Ba3Hf2O7 (I4/mmm) by DFT (r2SCAN) -> frequency of the lowest Γ-point optical mode (negative values denote imaginary frequencies) 64.43 1/cm
rhombohedral NaIrTe₂ (R3m) by PET-MAD-S 1.6 (machine-learned potential) -> frequency of the lowest Γ-point optical mode (negative values denote imaginary frequencies) 88.12 1/cm
CBrN (Pmmn), at 2 GPa by HSE06+D3 -> frequency of the lowest Γ-point optical mode (negative values denote imaginary frequencies) 63.04 1/cm
cubic LiTiRuP (F-43m) by optPBE-vdW -> frequency of the lowest Γ-point optical mode (negative values denote imaginary frequencies) 238.8 1/cm
hexagonal zinc oxide (P6₃mc), (11-20) biaxial strain, ε = +1% by hybrid DFT (HSE06) -> frequency of the lowest Γ-point optical mode (negative values denote imaginary frequencies) 32.10 1/cm
SrMg4Sc (F-43m), +2.4% uniaxial strain along [110] by DFT (r2SCAN) -> frequency of the lowest Γ-point optical mode (negative values denote imaginary frequencies) 110.3 1/cm
VCrNi8 (P4/m), +2.4% biaxial strain in the (001) plane, other dimensions held by DFT-PBEsol -> frequency of the lowest Γ-point optical mode (negative values denote imaginary frequencies) 145.3 1/cm
Mg4ZnO5 (R-3m) by DFT-PBEsol -> frequency of the lowest Γ-point optical mode (negative values denote imaginary frequencies) 109.1 1/cm, direction-averaged optical dielectric constant 3.570, orientationally averaged refractive index in the long-wavelength limit 1.889, extraordinary minus ordinary refractive index -0.017
CsRb3Te2 (P-4m2) by DFT-PBEsol -> frequency of the lowest Γ-point optical mode (negative values denote imaginary frequencies) 43.07 1/cm, direction-averaged optical dielectric constant 3.561, orientationally averaged refractive index in the long-wavelength limit 1.887
tetragonal ordered In₀.₅Al₀.₅P (I-42d), (001) biaxial strain, ε = -3% by DFT-PBEsol -> frequency of the lowest Γ-point optical mode (negative values denote imaginary frequencies) 74.56 1/cm
triclinic AgSnF₆ (P-1), (001) biaxial strain, ε = +1.5% by DFT (r2SCAN) -> frequency of the lowest Γ-point optical mode (negative values denote imaginary frequencies) 81.90 1/cm
hexagonal ordered Hf₁.₅Ti₀.₅CN (P-6m2) by SevenNet-l3i5 (machine-learned potential) -> frequency of the lowest Γ-point optical mode (negative values denote imaginary frequencies) 79.73 1/cm
cubic tungsten trioxide, applied [001]–[110] shear of +2.25% by DFT-PBEsol -> frequency of the lowest Γ-point optical mode (negative values denote imaginary frequencies) -257.0 1/cm
orthorhombic ordered Mg₀.₅Hg₀.₅S₀.₂₅Te₀.₇₅ (Pmm2) by MACE-MPA-0 (machine-learned potential) -> frequency of the lowest Γ-point optical mode (negative values denote imaginary frequencies) 17.73 1/cm
rhombohedral ordered PbSe₀.₈Te₀.₂ (R-3m), (0001) biaxial strain, ε = -2% by SevenNet-0 (machine-learned potential) -> frequency of the lowest Γ-point optical mode (negative values denote imaginary frequencies) 27.23 1/cm
hexagonal SrCu₂ (P6/mmm), constrained to the SrZn₂ lattice by DFT (r2SCAN) -> frequency of the lowest Γ-point optical mode (negative values denote imaginary frequencies) 98.64 1/cm
orthorhombic Zr₃MoIr₂ (Cmmm), constrained to the Ti₃MoIr₂ lattice by DFT (r2SCAN) -> frequency of the lowest Γ-point optical mode (negative values denote imaginary frequencies) 113.3 1/cm
orthorhombic ordered Zn₀.₂₅Cd₀.₇₅S₀.₅Te₀.₅ (Fmm2) by PET-OMAD-S (machine-learned potential) -> frequency of the lowest Γ-point optical mode (negative values denote imaginary frequencies) 44.80 1/cm
WC-type niobium nitride (P-6m2), applied [11-20]–[0001] shear of +2.4% by DFT (r2SCAN) -> frequency of the lowest Γ-point optical mode (negative values denote imaginary frequencies) 497.0 1/cm
tetragonal CuAu₂In (P4/mmm) by vdW-DF-C09 -> frequency of the lowest Γ-point optical mode (negative values denote imaginary frequencies) 63.48 1/cm
rhombohedral ordered TaAs₀.₅P₀.₅ (R3m) by MACE-MPA-0 (machine-learned potential) -> frequency of the lowest Γ-point optical mode (negative values denote imaginary frequencies) 88.23 1/cm
trigonal SrMn₂As₂ (P-3m1), constrained to the SrMn₂P₂ lattice by DFT-PBEsol -> frequency of the lowest Γ-point optical mode (negative values denote imaginary frequencies) 117.0 1/cm
trigonal ordered Hg₀.₅Zn₀.₅S₀.₈₇₅Se₀.₁₂₅ (P3m1) by DFT (r2SCAN) -> frequency of the lowest Γ-point optical mode (negative values denote imaginary frequencies) 11.09 1/cm
4H-germanium (P6₃/mmc), -1.6% [11-20] uniaxial strain by Tersoff (force field) -> frequency of the lowest Γ-point optical mode (negative values denote imaginary frequencies) 75.57 1/cm
trigonal discandium carbide (P-3m1), (0001) biaxial strain, ε = -0.5% by hybrid DFT (HSE06) -> frequency of the lowest Γ-point optical mode (negative values denote imaginary frequencies) 204.9 1/cm
orthorhombic NbSi₃CGe₃ (Pmm2) by DFT (r2SCAN) -> frequency of the lowest Γ-point optical mode (negative values denote imaginary frequencies) 52.89 1/cm
triclinic ordered Mg₀.₅Zn₀.₅Se₀.₅S₀.₅ (P1) by hybrid DFT (HSE06) -> frequency of the lowest Γ-point optical mode (negative values denote imaginary frequencies) 61.45 1/cm
TaAu5 (C2/m) by DFT-PBEsol -> frequency of the lowest Γ-point optical mode (negative values denote imaginary frequencies) 42.88 1/cm
Ir3Au (R-3m) by hybrid DFT (HSE06) -> frequency of the lowest Γ-point optical mode (negative values denote imaginary frequencies) 59.44 1/cm
orthorhombic Mn₂FeNi (Pmm2), P = 2 GPa by SG4 -> frequency of the lowest Γ-point optical mode (negative values denote imaginary frequencies) 148.7 1/cm
Sc6As2PSb3 (C2/m) by DFT-PBEsol -> frequency of the lowest Γ-point optical mode (negative values denote imaginary frequencies) 85.79 1/cm
delafossite ScCuO2 (R-3m), +0.5% biaxial strain in the (11-20) plane by DFT-PBEsol -> frequency of the lowest Γ-point optical mode (negative values denote imaginary frequencies) 134.6 1/cm